Calculated properties

| Formula | Symmetry | System | Functional | Remark | Result |
|---|---|---|---|---|---|
| Ta5W3 | P4/mmm | point defect Sc_Ta (site 3 of 3), on 1 of 20 sublattice sites | r2SCAN | - | substitutional energy 1.3 eV |
| YSeF | P4/nmm | - | MS-B86bl | - | computed widest gap in the density of states around EF 1.359 eV; computed ε(lowest unoccupied) − ε(highest occupied) 1.359 eV |
| MgHg2ZnTe4 | R3m | (11-20) face, 6.8 Å thin film | r2SCAN | - | electron affinity χ 3.8 eV |
| davemaoite (CaSiO3) | Pm-3m | - | B1WC | - | computed widest gap in the density of states around EF 5.643 eV; computed ε(lowest unoccupied) − ε(highest occupied) 5.643 eV |
| Mn2Sn3O8 | C2/m | - | MACE-MPA-0 (machine-learned potential) | without LO-TO splitting | highest optical phonon frequency at Γ 592 cm^-1 |
| BaSbP2 | C2/m | - | r2SCAN | - | volume 28 Å³/atom |
| Au8Cu | I4/mmm | neutral point defect Cu_Au (next to 10 Au and 2 Cu), supercell of 27 atoms | HSE06 | - | density of electronic states g(E) within roughly 0.4 eV on either side of the Fermi level 0.236 states/eV per atom |
| Sn3Si3C4Ge2 | Cm | - | r2SCAN | - | mean separation ⟨d⟩ between tin and its 4 closest neighbors 2.348 Å |